Simulation summary

formula, space group, functional, remark, energy of mixing from TaNbO5 and TaVO5 in the Pmc21 structure [meV/atom]
NbO₁₀Ta₂V, "Pm, no. 6", DFT-PBEsol, doubtful: the cell and its end members may not have kept one structure, 9.384